Simulation summary

C7H16F3NO3S (P-1), at 2 GPa
functional: DD-RSH-CAM
calculated direct band gap: 11.62 eV

FeIr4In3 (P4/mmm), with the lattice vectors of FeIr4Al3
functional: DFT-HSE06
D(E) averaged from about 0.2 eV below to about 0.2 eV above EF: 0.267 states/eV per atom
near-EF spin polarization: -39.70 %
elastic stiffness constant C11: 676.2 GPa
elastic stiffness constant C12: 230.2 GPa
elastic stiffness constant C13: 422.4 GPa
elastic stiffness constant C33: 460.0 GPa

Sc3Ga (Immm)
functional: DFT-PBEsol
V/N: 20.9 Å³ per atom

Cs2LiNF6 (Fm-3m)
functional: EV93
conduction-band effective mass: 1.94 mₑ